At the LAK on r2SCAN geometries level, an H that isn't a hydroxyl's at an O vacancy holding one H (charge 0; with one electron trapped on metals) in amorphous In-Zn oxide (In:Zn = 1:1) (remark: not checked against measurements; a learned potential made the glass; such forms are almost never the stable ones; some sites may ionize in a larger cell; some sites have a separate and much higher structure than the next lower charge's) shows an isotropic ¹H hyperfine coupling (mean over 6 sites) of 67 MHz, an isotropic ¹H hyperfine coupling (lowest of 6 sites) of 18 MHz, an isotropic ¹H hyperfine coupling (highest of 6 sites) of 226 MHz and a scatter (1σ) of the isotropic ¹H hyperfine coupling (over 6 sites) of 79 MHz.
According to HSE06 on r2SCAN geometries, an H atom (neighbours In at 1.79 Å (which has 4 O), In at 2.16 Å (5 O); nearest O at 2.80 and 2.82 Å) at an O vacancy holding one H (charge 0; as H on metal; the missing O was bonded to 2 In, 1 Ga and 1 Zn; nearest metals In at 1.9 Å, In at 2.5 Å, Zn at 2.6 Å, Ga at 2.9 Å and Zn at 3.4 Å) in InGaZnO4 in a low-density amorphous state at 4.75 g/cm³ (remark: not checked against measurements; a learned potential made the glass; it may ionize in a larger cell; this form is never the stable one in HSE06) has an isotropic ¹H hyperfine coupling of 10.5 MHz, a principal ¹H hyperfine value (smallest in size) of 9.7 MHz, a principal ¹H hyperfine value (middle in size) of 9.9 MHz and a principal ¹H hyperfine value (largest in size) of 11.9 MHz.
According to r2SCAN, an H atom (neighbours In at 1.85 Å (which has 4 O); nearest O at 2.59 and 2.70 Å) at an O vacancy with one H 2.3 Å away (charge 0; as H on metal; the missing O was bonded to 3 In and 1 Zn; the metals nearest to the vacant site are In at 1.9 Å, In at 2.0 Å, In at 2.7 Å, Zn at 2.7 Å and In at 3.4 Å) in amorphous InGaZnO_x (In/Ga/Zn molar ratio 5/1/3) (remark: not checked against measurements; a learned potential made the glass; the structure isn't a minimum in HSE06; this form is never the stable one in HSE06) has an isotropic ¹H hyperfine coupling of 95.8 MHz, a principal ¹H hyperfine value (smallest in size) of 94.0 MHz, a principal ¹H hyperfine value (middle in size) of 95.2 MHz and a principal ¹H hyperfine value (largest in size) of 98.2 MHz.